Computed values

Formula & Symmetry & Case & expt. & Functional & Result \\
\hline
Sc2Co3Ga9 & P4/mmm & - & - & a learned potential, on a structure that the potential relaxed and DFT didn't & MLIP-relaxed volume (no DFT relaxation) 14.73 Å³/atom; E$_f$ (MLIP energy and geometry, not DFT-relaxed) -0.433 eV/atom; energy relative to competing phases from a machine-learning potential, on a geometry optimized with the potential but not with DFT 65 meV per atom \\
(113) Sn$_4$Bi$_4$BaO$_{15}$ surface & Cmc2$_1$, no. 36 & - & - & r²SCAN & surface energy per unit area 0.96 J/m² \\
Mg4MnO5 & I4/m & - & - & r2SCAN+U & largest site-resolved magnetic moment 4.17 μ_B; μ$_{0M}$ 0.00 T; energy advantage of parallel spin alignment over the best alternative arrangement -24 meV per magnetic atom \\
OsRe$_2$Mo & Pmm2, no. 25 & - & - & r²SCAN & density 18.54 g cm⁻³; decomposition energy ΔE$_d$ (compound minus competing phases) 130 meV per atom; cohesive energy E$_c$ 7.14 eV/atom; density of states at the Fermi level 0.82 per eV per atom \\
(311) NbBiRb$_2$O$_6$ surface & Fm$\bar{3}$m, no. 225 & - & - & r²SCAN & surface energy per unit area 0.59 J/m² \\
(010) WCa$_3$N$_3$ surface & Cmcm, no. 63 & - & - & r²SCAN & surface energy per unit area 0.79 J/m² \\
Li16Cu5Ge5Te3 & R3m & wavelength: 633, thickness: 10 & - & r2SCAN, for the best-conducting or the mean polarisation & energy ħω_pl of the lowest plasma resonance (highest-conductivity or mean polarisation) 2.03 eV \\
LiSiS & R-3m & - & - & r2SCAN+D4 & density 2.01 g cm⁻³; decomposition energy ΔE$_d$ (compound minus competing phases) 92 meV per atom \\
Sc$_4$MgTe$_4$Se & R3m, no. 160 & - & - & r2SCAN+rVV10 & volume per atom 24.3 Å³/atom \\
V4BP3 & P63/mmc & - & - & r²SCAN & net magnetization 0.00 μ_B/atom \\
Al$_2$MgAs$_2$Se & Imm2, no. 44 & - & - & r2SCAN+rVV10 & E$_{form}$ -0.82 eV/atom \\
K2CuVSe2S2 & P-1 & - & - & r²SCAN & volume per atom 26.3 Å³/atom \\
CsSbAs & C2/m & - & - & r2SCAN+rVV10 & G 11 GPa; modulus of elasticity 28 GPa \\
W$_{18}$TiO$_{38}$ & C2, no. 5 & - & - & r2SCAN+U & E$_{form}$ -2.04 eV/atom \\
AgSbTe$_3$ & R$\bar{3}$m, no. 166 & - & - & r2SCAN+rVV10 & volume per atom 28.6 Å³/atom \\
Al$_2$Co$_4$O$_9$ & P$\bar{3}$c1, no. 165 & - & - & HSE06 & calculated bandgap energy 3.84 eV \\
CaSiB$_2$O$_6$ & R$\bar{3}$, no. 148 & - & - & G0W0 from r2SCAN & calculated lowest direct energy gap at the G0W0 level including spin–orbit interaction 9.53 eV; lowest direct bandgap relative to the fundamental bandgap (one-shot GW with spin-orbit interaction) 0.09 eV \\
RuTa$_2$KTe$_3$ & Pm, no. 6 & - & - & r2SCAN, from the Fermi surface & average plasma frequency 0.72 eV \\
LiMg2Bi2 & P-3m1 & - & - & r2SCAN+rVV10 & density 5.78 g cm⁻³; decomposition energy ΔE$_d$ (compound minus competing phases) 114 meV per atom; cohesive energy E$_c$ 2.37 eV/atom; density of states at the Fermi level 0.65 per eV per atom \\
Ga$_2$MgSiN$_4$ & I$\bar{4}$2m, no. 121 & - & - & r²SCAN & calculated E$_g$^dir 3.53 eV \\
SrBiFeTiO6 & Pc & - & - & r2SCAN+U & largest site-resolved magnetic moment 3.94 μ_B; μ$_{0M}$ 0.00 T; energy advantage of parallel spin alignment over the best alternative arrangement -90.6 meV per magnetic atom \\
CuZn4O5 & I-4 & - & - & r2SCAN+U+rVV10 & volume per atom 11.5 Å³/atom \\
NF$_3$·3HF & R$\bar{3}$, no. 148 & - & - & r2SCAN+rVV10 & G 5 GPa; modulus of elasticity 12 GPa \\
SrNiH3 & P63/mmc & - & - & r²SCAN & E$_{form}$ -0.45 eV/atom \\
K4CdBi2 & R-3m & - & - & r²SCAN & density 3.46 g cm⁻³; decomposition energy ΔE$_d$ (compound minus competing phases) -8 meV per atom; cohesive energy E$_c$ 1.78 eV/atom \\
(110) Ca$_2$Tl$_2$O$_5$ surface & C2/m, no. 12 & - & - & r²SCAN & surface energy per unit area 0.87 J/m² \\
(312) ordered In$_{0.8}$Ga$_{0.2}$N surface & I$\bar{4}$, no. 82 & - & - & r2SCAN+rVV10 & surface energy per unit area 1.80 J/m² \\
ScGeTe & P4/nmm, no. 129 & - & - & r2SCAN+rVV10 & compression modulus 71 GPa \\
ordered W$_{0.5}$Mo$_{0.5}$C & P$\bar{6}$m2, no. 187 & - & band gap = 0 eV (hexagonal, a metal, no gap) & HSE06 & calculated bandgap energy 0.00 eV \\
InSe & Pbca & - & InSe (phase not stated): band gap = 1.26 eV & HSE06 & calculated bandgap energy 1.75 eV \\
Ga$_2$BeSe$_4$ & I$\bar{4}$, no. 82 & - & - & r²SCAN & ion-clamped dielectric constant (r²SCAN) 6.74 \\
LaGaB$_2$O$_6$ & R$\bar{3}$, no. 148 & temperature: 300 & - & Boltzmann equation in r2SCAN & average lattice thermal conductivity at 300 K from the Boltzmann transport equation with r2SCAN 4.14 W/m-K; minimum over directions of the r2SCAN lattice thermal conductivity (LTC) at 300 K 3.30 W/m-K; ratio of largest to smallest principal lattice thermal conductivity at 300 K from the phonon Boltzmann equation at the r²SCAN level 1.38; ⟨Γ/ω⟩ (phonon BTE, r2SCAN, 300 K) 3.18 %; off-diagonal share of the lattice thermal conductivity at 300 K from r2SCAN Boltzmann transport 9.52 % \\